At the HSE06 level, B-doped PtSi(110)/Si(111) interface (B on Si site) (sheet concentration of 1.3×10¹⁴ atoms/cm²) (remark: an idealized interface; the same calculation in r2SCAN failed its lab check) shows a Schottky barrier height for electrons of 0.99 eV and a Schottky barrier height to p-type material, φBp of 0.16 eV.
At the r2SCAN+rVV10 with HSE06 band edges level, TaN(10-10) (P-62m) on top of orthorhombic BaB2Se6(001) (remark: this method failed a lab check: a barrier's change between two metals on one substrate) shows an n-SBH of 1.16 eV and a p-SBH of 1.43 eV.
At the r2SCAN with HSE06 band edges level, the β-Ga2O3(001)–YS interface (remark: this method failed its lab check) shows an n-SBH of -0.21 eV and a p-SBH of 4.40 eV.
At the r2SCAN+rVV10 with HSE06 band edges level, hexagonal NbN(10-10) on top of orthorhombic Sr2Ta2O7(010) (remark: this method failed a lab check: a barrier's change between two metals on one substrate) shows an n-SBH of 1.30 eV and a p-SBH of 3.06 eV.
According to r2SCAN+rVV10 with HSE06 band edges, cubic CoSi2(110) on top of orthorhombic Ca3SiO(001) (remark: this method failed a lab check: a barrier's change between two metals on one substrate) has an n-SBH of 0.57 eV and a p-SBH of -0.02 eV.
According to r2SCAN with HSE06 band edges, the AlN(0001)–HfRh3 interface (remark: this method failed its lab check) has an n-SBH of 3.09 eV and a p-SBH of 2.52 eV.
At the r2SCAN with HSE06 band edges level, the Si(111)–VSi2 interface, with S segregated at the interface (remark: this method failed its lab check) shows an n-SBH of 0.40 eV and a p-SBH of 0.72 eV.
At the r2SCAN+rVV10 with HSE06 band edges level, the Pt(111)/rutile-type SiO2(100) interface shows an n-SBH of 3.18 eV. When Pt on SiO2 (amorphous) is measured, the Schottky barrier for electrons is 4.4 eV (film).
According to r2SCAN+rVV10 with HSE06 band edges, the PtTe2/1L-HfSe2 junction (remark: this method failed a lab check: a barrier's change between two contacts, against spectra) has an n-SBH of 0.227 eV and a p-SBH of 0.909 eV.
At the r2SCAN with HSE06 band edges level, the InAlAs2(110)–LaSi interface (remark: this method failed a lab check: a barrier's change between two contacts on one III–V crystal; this method failed a lab check: a barrier's change between two nitrides or other such compounds on Si or Ge) shows an n-SBH of 0.48 eV and a p-SBH of 0.88 eV.
At the r2SCAN with HSE06 band edges level, the Si(110)–Mo3Si interface, with Ga segregated at the interface (remark: this method failed its lab check) shows an n-SBH of 0.53 eV and a p-SBH of 0.59 eV.
At the r2SCAN+rVV10 with HSE06 band edges level, tetragonal Nb3Si(100) on top of cubic In2O3(100) (remark: this method failed a lab check: a barrier's change between two metals on one substrate) shows an n-SBH of -0.67 eV and a p-SBH of 3.27 eV.